First-principles data

The neutral Ag self-interstitial in Ca5Ag [C2/m] (periodic cell with 36 atoms) was studied in r2SCAN+SOC, where its density of electronic states g(E) within roughly 0.4 eV on either side of the Fermi level equals 0.961 states/eV per atom.